Computed values

Within GGA-PBEsol, rutile WO2 (P42/mnm) (+0.8% biaxial strain in the (001) plane) is found to have a length of lattice vector a of 5.004 Å, a lattice constant c of 2.666 Å, a ρ of 10.73 g/cm3, an average nearest-neighbor distance of 1.982 Å, a minimum first-shell distance around O of 1.982 Å and a longest O–neighbour distance in the first coordination sphere of 2.050 Å. Experiment gives unstrained WO2 (monoclinic, P21/c) a density of 10.82 g/cm³ (X-ray density).
PbSi (Pm-3m) was studied in r²SCAN (remark: doubtful: it includes the strain energy of another functional's geometry), where its ΔH_f equals 0.7 eV atom⁻¹.
fcc Co was studied in r²SCAN, where its magnetic moment per atom equals 1.8 Bohr magnetons per atom. When it is measured, the saturation moment per atom is 1.7 μB (fcc, approximate value).
BaCrOF4 (Fdd2, #43) was studied in PBE+U, where its largest on-site spin moment equals 2.150 μ_B.
Within rSCAN, Ca3BiTaO7 (I4mm, #107) (remark: doubtful: it includes the strain energy of another functional's geometry) is found to have a ΔH_f of -2.6 eV atom⁻¹.
Within GGA-PBEsol, Ca3CTe (Pm-3m) (-2.25% uniaxial strain along [001], other dimensions held) is found to have an average nearest-neighbor distance of 2.655 Å, a minimum first-shell distance around Te of 3.467 Å and a longest Te–neighbour distance in the first coordination sphere of 3.507 Å.
GeSnO4 (Cmmm, #65) was studied in mBJ, where its computed E_g equals 2.9 eV.
Cs4MgAs2Cl12 (R-3m, #166) (-0.5% equibiaxial strain in (10-10)) was studied in GGA-PBEsol, where its mean atomic volume equals 29 Å^3/atom.
Within PBE+U, Sr4RuCrO8 (Cmmm, #65) is found to have a mean atomic volume of 14 Å^3/atom.
Within LDA, Pb3SSe2 (Immm) is found to have a mean atomic volume of 26 Å^3/atom.
Al3BAs4 (R3m, #160) was studied in SCAN, where its m_h* (harmonic average over directions) equals 0.227 m0.
Within GGA-PBEsol, a sheet of ZrS2 is found to have an ionisation energy of 6.4 eV.